{"formula": "trigonal As5 B2 Ga4 Sb1", "sg": "P3m1", "xc": "MS-PBEl", "theoretical E_gap (HOMO-LUMO) [eV]": 0.000}
{"formula": "cubic Rh1 Sc1 Zn4", "sg": "F-43m", "case": "neutral interstitial B, supercell size: 24 atoms", "xc": "rev-vdW-DF2", "theoretical E_gap (HOMO-LUMO) [eV]": 0.000}